DFT results

* Sn substituting for Si at the (131) twin boundary in C54 TiSi2, substituting on the most open Si site, one solute atom per 0.73 nm², with a the shortest axis and c the longest: r²SCAN (remark: not checked against measurements) impurity segregation energy with respect to a substitutional lattice site in bulk TiSi2 (negative if bound) -0.07 eV